We ran DFT (PBEsol) on N-doped Pca2₁ Hf₀.₅Zr₀.₅O₂ with N substituting on 3.12% of the anion sublattice and compensating O vacancies on 1.56% of O sites ((001)-oriented film at 0% epitaxial strain, biaxial, one Hf₁₆Zr₁₆O₆₁N₂ special quasirandom structure, uniform switching through the t-phase) (remark: the same calculation in r2SCAN+rVV10 missed its lab check; the tetragonal structure is distorted; real films switch at far lower fields) and found that its intrinsic switching field from the maximum slope of the energy path, forward is 13.5 MV/cm and its intrinsic coercive field from the maximum slope of the switching path, backward is 10.4 MV/cm.
We ran DFT (r2SCAN) on polar Pca2₁ ZrO₂ containing La on 6.25% of cation sites together with compensating O-site vacancies on 1.56% of O sites ((001)-oriented film at -2% epitaxial strain, biaxial, one Zr₃₀La₂O₆₃ special quasirandom structure, uniform switching through the Pbcm phase, oxygen ions passing through the cation planes) (remark: the same calculation in r2SCAN+rVV10 missed its lab check; real films switch at far lower fields) and found that its intrinsic switching field from the maximum slope of the energy path, forward is 15.5 MV/cm and its intrinsic coercive field from the maximum slope of the switching path, backward is 13.7 MV/cm.
We ran r²SCAN+rVV10 on polar Pca2₁ HfO₂ containing Gd on 6.25% of cation sites together with compensating O-site vacancies on 1.56% of O sites ((111)-oriented film at -1% epitaxial strain, biaxial, one Hf₃₀Gd₂O₆₃ special quasirandom structure, uniform switching through the t-phase) (remark: this method missed its lab check; real films switch at far lower fields) and found that its intrinsic switching field from the maximum slope of the energy path, forward is 14.6 MV/cm and its intrinsic coercive field from the maximum slope of the switching path, backward is 11.8 MV/cm.
We ran DFT (r2SCAN) on wurtzite AlN with 16.7% Mg and 16.7% Hf on the cation sublattice (film orientation (0001), biaxial strain +3%, one Al₃₂Mg₈Hf₈N₄₈ SQS, switching path: uniform, via layered hexagonal) (remark: the same calculation in r2SCAN+rVV10 missed its lab check; real films switch at far lower fields) and found that its intrinsic switching field from the maximum slope of the energy path, forward is 11.9 MV/cm and its intrinsic coercive field from the maximum slope of the switching path, backward is 11.2 MV/cm.
When Hf₀.₅Zr₀.₅O₂ (Pca2₁) ((011)-oriented film at -2% epitaxial strain, biaxial, one Hf₁₆Zr₁₆O₆₄ special quasirandom structure, uniform switching through the t-phase) is calculated with DFT-LDA (remark: the same calculation in r2SCAN+rVV10 missed its lab check; real films switch at far lower fields), the intrinsic switching field from the maximum slope of the energy path, forward is 13.0 MV/cm and the intrinsic coercive field from the maximum slope of the switching path, backward is 13.8 MV/cm.
When polar Pca2₁ HfO₂ containing Be on 3.12% of cation sites together with compensating O-site vacancies on 1.56% of O sites ((001)-oriented film at -2% epitaxial strain, biaxial, one Hf₃₁BeO₆₃ special quasirandom structure, uniform switching through the Pbcm phase, oxygen ions passing through the cation planes) is calculated with DFT-LDA (remark: the same calculation in r2SCAN+rVV10 missed its lab check; real films switch at far lower fields), the intrinsic switching field from the maximum slope of the energy path, forward is 21.9 MV/cm and the intrinsic coercive field from the maximum slope of the switching path, backward is 20.0 MV/cm.
When polar orthorhombic HfO₂ (space group Pca2_1) with 12.5% of the cations replaced by Sc and 6.25% by Mo (unstressed, one Hf₂₆Sc₄Mo₂O₆₄ SQS, uniform polarization inversion, SA-type oxygen displacement across the cation planes, Pbcm structure on the path) is calculated with DFT-LDA (remark: the same calculation in r2SCAN+rVV10 missed its lab check; real films switch at far lower fields), the intrinsic switching field from the maximum slope of the energy path, forward is 19.8 MV/cm and the intrinsic coercive field from the maximum slope of the switching path, backward is 20.7 MV/cm.
We ran r²SCAN+rVV10 on wurtzite GaN with 4.17% Ca and 4.17% Sn on the cation sublattice (zero external stress, single Ga₄₄Ca₂Sn₂N₄₈ SQS cell, concerted ferroelectric switching via layered hexagonal geometry) (remark: this method missed its lab check; real films switch at far lower fields) and found that its intrinsic switching field from the maximum slope of the energy path, forward is 38.5 MV/cm and its intrinsic coercive field from the maximum slope of the switching path, backward is 38.0 MV/cm.